First-principles data

1. cyclo[C(CH(CH3)2)CHCHC(CH3)(O)CHCH]_ad + O_ad → cyclo[C(CH(CH3)2)CHCC(CH3)(O)CHCH]_ad + OH_ad on the (10-15) surface of Ru: r2SCAN+rVV10//rev-vdW-DF2 (remark: the same calculation in rev-vdW-DF2 missed its lab check; a much lower path may exist) activation energy E_a (reference: reactants adsorbed separately) 1.77 eV
2. reaction H2* + O* → OH* + H* on Mo(111): r2SCAN+rVV10//rev-vdW-DF2 (remark: the same calculation in rev-vdW-DF2 missed its lab check) activation energy E_a (reference: reactants adsorbed separately) 0.49 eV